Computed values

[HISS] bixbyite indium oxide, Mg_In, 6-fold O-coordinated In site, mean distance 2.19 Å, total magnetic moment 1 μB for q = 0 and 0 μB for q = -1, metastable configuration for q = -1 (remark: the same atoms are lower as another defect; the carrier changes its orbital on the way; such barriers missed their lab check, and real ones can be far lower): ΔEb for electron capture, q = 0 (classical, from potential energy curves along the configuration coordinate) = 0.08 eV, ΔEb for e⁻ capture (Marcus), initial charge state 0 = 0.16 eV
[HSE06] alpha-alumina, Na_Al, total spin moment of 2 μB in the 0 charge state and 1 μB in the -1 charge state (remark: the carrier changes its orbital on the way; from an extrapolated curve; such barriers missed their lab check, and real ones can be far lower): height of the crossing point above the initial-state minimum in the configuration coordinate diagram, hole capture at q = -1 = 0.00 eV
[DD-r2SCAN] GaAs (gallium arsenide), nearest-neighbor V_Ga–H_i pair, total spin moment of 2 μB in the 0 charge state and 1 μB in the -1 charge state (remark: the spin is unsure; from an extrapolated curve; such barriers missed their lab check, and real ones can be far lower): ΔEb for electron capture, q = 0 (classical, from potential energy curves along the configuration coordinate) = 2.48 eV, ΔEb for e⁻ capture (Marcus), initial charge state 0 = 1.93 eV, height of the crossing point above the initial-state minimum in the configuration coordinate diagram, hole capture at q = -1 = 0.01 eV, Marcus barrier for hole capture in charge state -1 = 0.00 eV
[HSE06] GaN (gallium nitride), nearest-neighbor Mg_Ga–V_Ga pair, total spin moment of 1 μB in the +1 charge state and 0 μB in the 0 charge state (remark: such barriers missed their lab check, and real ones can be far lower): ΔEb for electron capture, q = +1 (classical, from potential energy curves along the configuration coordinate) = 0.78 eV, ΔEb for e⁻ capture (Marcus), initial charge state +1 = 0.96 eV